{"formula": "Ti (titanium)", "sg": "P63/mmc", "case": "Ar_i diffusion, highest-D direction, (001) in-plane", "xc": "RPBE + harmonic transition-state theory on rescaled r²SCAN geometries and vibrations", "remark": "not checked against measurements; most of the impurity would be trapped at vacancies, so a measured diffusivity would be lower", "common logarithm of the diffusion constant in m² s⁻¹ at 100 °C": -15.8, "common logarithm of the diffusion constant in m² s⁻¹ at 400 °C": -11.3, "common logarithm of the diffusion constant in m² s⁻¹ at 800 °C": -9.2, "apparent activation energy of the diffusion coefficient at 400 °C [eV]": 0.75, "log10 of the diffusion pre-exponential factor D0 (m²/s) at 400 °C": -5.6}
{"formula": "single Cd atom on free-standing graphene with a divacancy, 4 rim atoms replaced by N and O in turn", "case": "at the first-order saddle point of the penetration path", "xc": "r²SCAN+rVV10", "distortion energy of the sheet [eV]": 1.54}
{"formula": "wurtzite ZnO containing 16.7 at.% manganese relative to total cations", "case": "0 GPa, Zn40Mn8O48 quasirandom supercell, single configuration", "xc": "HSE06 on r²SCAN+rVV10 geometries", "remark": "this method missed its lab check; a structure has almost no gap, so the k-mesh may be too coarse", "calculated bandgap energy (counting any defect levels) [eV]": 1.35}
{"formula": "O vacancy with added H near the interface of amorphous SiO2 on β-Ga2O3(-201)", "case": "1.0 Å into β-Ga2O3 from interface 1", "xc": "DFT (r2SCAN)", "remark": "one site in one model; the passivant doesn't stay bonded at the defect; an unsure charge correction; its depth differs with its charge; not checked against measurements", "passivation reaction energy (negative if exothermic) exchanging atoms with H2 molecules (Fermi level at mid-gap of β-Ga2O3) [eV]": -0.79}
{"formula": "hydroxylated monoclinic HfO2(001), with 7.6 bridging OH per nm²", "case": "C atom (in C4H13HfN2O; bonded to 3 H and N; one of 4 alike) of the adsorbed product of the step O-Hf(NMe2)3* + H2O → O-Hf(NMe2)2(OH)* + HNMe2 (earlier: Hf(NMe2)4 binds at O-H and loses NMe2 as HNMe2), coverage 0.95 per nm²", "xc": "r²SCAN on r²SCAN+rVV10 geometries", "remark": "the product may have lower forms", "atoms-in-molecules (AIM) charge on C in the ground state [e]": 0.37, "Bader charge on C in the core-hole state, including the charge of the hole [e]": -0.77, "number of electrons gained by the adsorbate on core-hole formation from Bader analysis, which overestimates the charge transfer": 0.14, "peak-to-peak variation of the initial-state carbon 1s shift among like atoms [eV]": 0.29}
{"formula": "CuAl2 (copper dialuminide)", "sg": "I4/mcm", "case": "randomly distributed substitutional Co on Cu sites, 2.9 defects per 100 lattice sites, i.e. 9% of the Cu sublattice", "xc": "r²SCAN on PBEsol geometries", "approx. Cu share of PDOS(EF) [%]": 44, "approx. Al share of PDOS(EF) [%]": 39, "approx. Co share of PDOS(EF) [%]": 17}
{"formula": "bare Co(0001)", "case": "Cl atom (bonded to Mo, and to 2 Co of the surface; one of 2 alike) of intact adsorbed MoOCl4, coverage 1.19 per nm²", "xc": "RPBE ΔSCF on r²SCAN+rVV10 geometries", "remark": "its lab check passed, but had no case like this; at best metastable, as a reacted form is lower", "EB(Cl 2p3/2) (EF = 0, calibrated to one experimental line) [eV]": 198.84}
{"formula": "amorphous Ga2O3", "case": "O atom (bonded to 4 Ga; 3.67 Å from the defect) at an O vacancy holding one H (charge -1; as H on metal; the missing O was bonded to 3 Ga; nearest metals Ga at 1.5 Å, Ga at 1.7 Å, Ga at 2.0 Å, Ga at 3.1 Å and Ga at 3.3 Å)", "xc": "LAK on r²SCAN geometries", "remark": "such values missed their lab check; a learned potential made the glass; metals trap two of the electrons", "C_Q(¹⁷O) [MHz]": 1.41}
{"formula": "Si(100)-(2×1), with one H on each dimer atom", "case": "reaction Si-H* + BCl3 → Si-Cl* + BHCl2 (ligand's swap with surface hydrogen), 1.18 nm² cell", "xc": "r²SCAN+rVV10", "out-of-plane dipole moment change per cell from the starting surface to the transition state (outward positive) [e Å]": -0.39, "Hirshfeld charge Q_Hirsh (reacting Si, TS) [e]": 0.14, "Hirshfeld charge Q_Hirsh (reacting H, TS) [e]": -0.07, "Hirshfeld charge Q_Hirsh (reacting B, TS) [e]": 0.07, "Hirshfeld charge Q_Hirsh (reacting Cl, TS) [e]": -0.04, "outward dipole moment change Δμ per cell after the reaction step, relative to the surface before it, excluding any gas-phase product [e Å]": -0.13}
{"formula": "supported Ir_4 cluster on bare m-WO3(001)", "case": "minimum-energy configuration found, non-reacted with the surface", "xc": "r²SCAN+rVV10", "remark": "this method missed its lab check", "E/atom above the bulk metal [eV]": 2.56, "per-atom atomization energy of the supported cluster, to free atoms and the bare surface [eV]": 5.02, "fragmentation energy into adsorbed clusters of 2 and 2 atoms [eV]": 3.43}
{"formula": "bare iridium (111) substrate", "case": "band of the Ir-O stretch of O bonded to Ir and Mo (2 modes per cell) at the reacting site before the step MoO2Cl* → MoO2* + Cl* (earlier: MoO2Cl2 dissociates at its bond to Cl), 1.0 nm² supercell", "xc": "DFT (PBEsol)", "remark": "not checked against measurements", "IIR per cell (E ⊥ surface) [km/mol]": 0.1}
{"formula": "vacant Si site near the boundary between Si3N4 and a Si(111) substrate", "case": "0.7 Å inside Si, measured from interface 1, 1 N + 3 Si bonded", "xc": "hybrid DFT (HSE06)", "remark": "one site in one model", "total spin magnetic moment (q = -1) [μB]": 1, "shortest N–Si separation across the vacancy, charge state -1 [Å]": 1.80, "max. Hirshfeld spin per atom (Si, q = -1) [μB]": 0.41}
{"formula": "NiSi2 (nickel disilicide)", "sg": "Fm-3m", "case": "fluorite structure, uniaxial tension along [100], all other stress components relaxed", "xc": "DFT (r2SCAN)", "remark": "this method missed its lab check; in r2SCAN an instability sets in before the peak", "ideal strength in tension (first peak of the true stress vs. strain curve) [GPa]": 32.4, "ideal strength normalized by Young's modulus": 0.363}
{"formula": "interstitial O in amorphous In-Zn oxide (In:Zn = 1:3)", "case": "at a site where it rests at charge 0 as a peroxide ion, with O bonded to Zn at 1.98 Å, Zn at 2.00 Å, and O bonded to Zn at 1.99 Å, In at 2.14 Å, Fermi level at the conduction band minimum, against ½O2", "xc": "HSE06 (relaxed in HSE06)", "remark": "a learned potential made the glass; not checked against measurements, and a related check on crystals missed; one site in one model; includes a lasting rearrangement of the glass", "E_f (q = -1) [eV]": 0.75, "E_f (q = -2) [eV]": -0.32}
{"formula": "O-precovered Ru(0001) (0.25 ML, hcp sites, 2×2)", "case": "surface Ru atom (bonded to O and 9 Ru, and to Br of the adsorbate; 1.1 Å below the adsorbate-free surface's top heavy atom; one of 3 alike) beside reacted TiBr4 (split into Br3Ti (on O and Ru) and Br (on Ru)), 0.99 nm⁻² coverage", "xc": "RPBE ΔSCF on r²SCAN+rVV10 geometries", "remark": "its lab check passed, but had no case like this; other products may be lower", "EB(Ru 3d5/2) (EF = 0, calibrated to one experimental line) [eV]": 280.18, "ΔEB(Ru 3d5/2) relative to the substrate line [eV]": 0.18}
{"formula": "organosilicate glass (SiCOH) with one methyl group to each Si (modelled as Si22C22O33H66)", "case": "reaction Si-O + H2S → Si-SH + H-O of one molecule with one Si-O bond, at one 1.61 Å bond picked as typical, with the attacked Si bonded to 3 O and 1 C, and the leaving O to 2 Si at an angle of 149° to the bond", "xc": "transition-state theory on r²SCAN+rVV10", "remark": "not checked against measurements; the glass is a bond-switching model; may be several orders of magnitude too high; rough, as the saddle's unstable mode wasn't resolved; a higher saddle may lie on the way; no tunnelling or back reaction", "base-10 logarithm of the unimolecular rate constant in s⁻¹ for reaction of the pre-reactive complex at 25 °C": -27.8, "log₁₀ of the pseudo-first-order rate constant per bond in s⁻¹, in equilibrium with gas at 1 bar and 25 °C": -28.0}
{"formula": "AbC CbA-stacked ZrSSe/ZrS2 heterobilayer with ZrSSe on top, ordered Se-Zr-S from the bottom", "case": "sites labeled bottom to top, uppercase for anions and lowercase for cations, strained to the same lattice parameter", "xc": "rev-vdW-DF2", "remark": "not checked against measurements; sensitive to the choice of valence shells", "ΔE vs. AbC AcB stacking [meV per unit cell]": 65.26, "d_int (distance between the layers' facing atomic planes) [Å]": 3.521}
{"formula": "NbB2 (niobium diboride)", "sg": "P6/mmm", "case": "H_i diffusion, tunneling neglected, along the fastest diffusion direction, which lies in the (001) plane", "xc": "r²SCAN+rVV10 + harmonic transition-state theory on rescaled r²SCAN geometries and vibrations", "remark": "not checked against measurements; the real crystal is probably full of vacancies, unlike this ideal one; most of the impurity would be trapped at vacancies, so a measured diffusivity would be lower", "common logarithm of the diffusion constant in m² s⁻¹ at 100 °C": -12.0, "common logarithm of the diffusion constant in m² s⁻¹ at 400 °C": -9.6, "common logarithm of the diffusion constant in m² s⁻¹ at 800 °C": -8.5, "apparent activation energy of the diffusion coefficient at 400 °C [eV]": 0.40, "log10 of the diffusion pre-exponential factor D0 (m²/s) at 400 °C": -6.6}
{"formula": "Bi at the Σ9 (114)[1-10] symmetric tilt grain boundary in bcc Mo", "case": "one solute atom per 0.84 nm²", "xc": "DFT (r2SCAN)", "remark": "only its sign was checked against measurements", "free-surface minus interface segregation energy per solute atom (Rice-Wang, negative = embrittling), with the solute at its as-cleaved surface site [eV]": -2.04, "segregation-induced change in ideal work of fracture per unit area, solute staying at its as-cleaved site [J m-2]": -0.39}
{"formula": "amorphous phase of InGaZnO4 (3 K/ps quench)", "case": "Ga atom (bonded to 4 O; 3.96 Å from the defect) at interstitial H (charge +1; as a hydroxyl; nearest metals Ga at 2.4 Å, Zn at 2.5 Å, In at 2.6 Å, In at 3.1 Å and Zn at 3.1 Å)", "xc": "HSE06 on r²SCAN geometries", "remark": "such values missed their lab check; a learned potential made the glass", "quadrupole interaction constant C_Q of the ⁷¹Ga nucleus [MHz]": 20.5}
{"formula": "Ti2N (dititanium nitride)", "sg": "P42/mnm", "case": "one Ar atom captured by the Ti monovacancy, 4 N and 5 Ti around the argon atom", "xc": "r²SCAN+rVV10 on rescaled r²SCAN geometries", "remark": "not checked against measurements", "interstitial Ar–vacancy binding energy without zero-point correction (positive = attractive) [eV]": 3.71, "Ar–vacancy binding energy (relative to interstitial Ar, positive for attraction, with r2SCAN ZPE correction) [eV]": 3.72}
{"formula": "bilayer of H-MoSTe (Te-Mo-S from the bottom) on H-MoSTe (S-Mo-Te from the bottom) in AbA BcB stacking", "case": "site letters run upward through the stack, cations lowercase and anions uppercase", "xc": "optB86b-vdW", "remark": "not checked against measurements", "valence band edge Ev relative to the vacuum above the top surface [eV]": -6.074, "vacuum-aligned CBM (top-side vacuum reference) [eV]": -5.137}
{"formula": "wurtzite GaN", "sg": "P63mc", "case": "As on N's site next to As on N's site, net spin 0 μB at charge +2 and 1 μB at charge +1", "xc": "r²SCAN + one-dimensional multiphonon theory with HSE06 coupling", "remark": "depends on where the coupling is taken; such values missed their lab check badly, and real capture can be far faster", "direct multiphonon hole capture cross-section at room temperature, charge state +1 [cm²]": 2.4e-16}
{"formula": "bare α-Al2O3(0001)", "case": "N atom (bonded to H, and to O and Al of the surface; donating an H bond to O) of intact adsorbed NH, coverage 0.73 per nm²", "xc": "r²SCAN ΔSCF on r²SCAN+rVV10 geometries", "remark": "not checked against measurements; less sure, as electrons probably drifted into a level that the hole pulls down", "N 1s CLS relative to N coordinated to 3 H in an isolated NH3 molecule [eV]": -1.85, "screening contribution to the N 1s binding energy shift with respect to N bound to 3 H atoms in gaseous NH3 [eV]": -2.65}